[r2SCAN] orthorhombic Sr2Zn4Ga3Ge (C222): mean density of states in a window of roughly ±0.4 eV centred on E_F = 0.336 states/eV per atom
[RS-DDH] orthorhombic sulphur (S) (P2_12_12_1): calculated width of the largest electronic gap close to E_F = 2.924 eV, calculated gap between the highest occupied and lowest unoccupied levels = 2.924 eV; vs lab value: S (Fddd): band gap = 2.65 eV (298 K)
[SG4] Ge2Si (C2), (001) surface, 12.1 Å film, hydrogen-capped: electron affinity (EA) = 3.62 eV
[WC] La4Au3Li (Pmm2): calculated bandgap energy = 0.00 eV
[HSE06] triclinic ordered AgSn0.5Si1.5As3 (P1) (remark: doubtful: it includes the strain energy of another functional's geometry): energy relative to the composition-weighted average of AgSn2As3 and AgSi2As3 in their Cc forms = 13.18 meV/atom
[r²SCAN+D3(BJ)] Nb2W2Se5Te3 (P1), Bi substituting for Te (site 3 of 3), 1 in 6: mean density of states in a window of roughly ±0.4 eV centred on E_F = 0.434 states/eV per atom
[BLYP] Ni6Co3Cu2Al (Immm) (remark: doubtful: it includes the strain energy of another functional's geometry): formation energy per atom = -0.03 eV/atom
[HSE06] RuIr2Si2 (P-3m1), (0001) surface, 10.2 Å film: calculated bandgap energy = 0.00 eV
[HSE06] Hf2NbSb (P4/mmm): mean density of states in a window of roughly ±0.4 eV centred on E_F = 0.495 states/eV per atom, VRH shear modulus G = 76.77 GPa, E_VRH = 193.9 GPa, C11 = 218.9 GPa, C12 = 110.0 GPa, C13 = 76.35 GPa
[r2SCAN] triclinic ordered ZnSn0.25Ge0.25Si0.5As2 (P1): formation energy per atom = -0.20 eV/atom
[HSE06] SiGe5N8 (Pm), neutral Si-on-Ge antisite (site 2 of 5), 28-atom cell: calculated width of the largest electronic gap close to E_F = 4.147 eV, calculated gap between the highest occupied and lowest unoccupied levels = 4.147 eV
[PBEsol] Pd6AuZn2, (010) thin film, ~11 Å slab cut parallel to {001} of the tetragonal parent structure, with Pt occupying the outermost Pd sites: work function = 5.70 eV
[HISS+SOC] (100)-oriented orthorhombic InAlO3 surface (Pnma), t_film = 5.2 Å: ionization energy = 7.87 eV
[MVS] (11-20)-oriented trigonal CsInBiH surface (P3m1), t_film = 9.5 Å: electron affinity (EA) = 2.18 eV
[r2SCAN] monoclinic Ti2NbPd8 (C2/m): formation energy per atom = -0.55 eV/atom
[LDA] (11-20)-oriented hexagonal WRuB4 surface (P-6m2), t_film = 8.7 Å: mean density of states in a window of roughly ±0.2 eV centred on E_F = 0.431 states/eV per atom